formula, case, theory, Wiberg bond order from Ge to F, Wiberg bond order from Ge to hydroxide, Wiberg bond order from Ge to water
aqueous [GeF2(OH)2(H2O)2], "octahedral, singlet", ωB97M-V/SMD//B3LYP-D4 with no outer waters, 0.54, 0.70, 0.32